Relaxed structures from a DFT study of the etch step (*Sb)2(*SbCl)GaCl → the surface without it + GaCl(g) (GaCl leaving; once the site has reacted with 1 Cl2) on bare GaSb(110)

They can include metastable forms and reference structures, such as a clean host or a free molecule. Learned potentials proposed many of the starting structures, and made any amorphous part.

A slab (ClGa29Sb30), relaxed in r2SCAN+rVV10 with the first 24 atoms held:
60
Lattice="12.9496 0 0 0 12.209 0 0 0 25" pbc="T T F"
Sb 2.157 4.775 6.002
Sb 6.475 4.777 6
Sb 10.793 4.775 6.002
Sb 2.159 10.876 6
Sb 6.475 10.875 6.001
Sb 10.791 10.876 6
Ga 0 3.484 6.759
Ga 4.317 3.487 6.758
Ga 8.633 3.487 6.758
Ga 0 9.585 6.756
Ga 4.316 9.586 6.758
Ga 8.633 9.586 6.758
Sb 0 1.48 8.437
Sb 4.318 1.482 8.436
Sb 8.632 1.482 8.436
Ga 2.156 6.043 8.356
Ga 6.475 6.041 8.355
Ga 10.794 6.043 8.356
Sb 0 7.59 8.443
Sb 4.316 7.584 8.438
Sb 8.634 7.584 8.438
Ga 2.16 12.147 8.351
Ga 6.475 12.145 8.352
Ga 10.789 12.147 8.351
Sb 2.138 4.541 10.504
Ga 4.284 3.022 10.577
Ga 8.63 3.022 10.592
Ga 12.922 3.004 10.586
Sb 6.462 4.545 10.563
Sb 10.787 4.57 10.587
Ga 0.054 9.095 10.633
Ga 4.364 9.127 10.617
Ga 8.613 9.175 10.587
Sb 10.813 10.642 10.578
Sb 2.198 10.661 10.571
Sb 6.45 10.795 10.677
Sb 12.866 1.358 12.666
Sb 8.711 7.578 12.695
Sb 8.631 1.538 12.793
Ga 2.324 5.842 12.79
Ga 6.588 6.017 12.761
Ga 10.889 6.042 12.814
Sb 0.158 7.476 12.774
Sb 4.392 7.525 12.76
Ga 2.137 12.14 12.77
Ga 10.693 12.055 12.824
Sb 4.076 1.755 12.878
Ga 6.355 0.128 12.99
Ga 0.276 3.35 14.288
Ga 9.033 3.565 14.431
Ga 0.026 9.533 14.396
Ga 8.607 9.515 14.431
Ga 4.314 9.569 14.4
Sb 2.844 3.872 14.619
Sb 6.733 4.673 15.068
Sb 2.158 10.872 15.131
Sb 11.2 4.794 15.182
Sb 10.794 10.787 15.174
Sb 6.457 10.851 15.202
Cl 7.637 6.63 16.198
